Simulation summary

crystal & symmetry & functional & largest spin moment on one atom [μB] \\
\hline
Re2S4Cl5 & P1 & rev-vdW-DF2 & 0.752 \\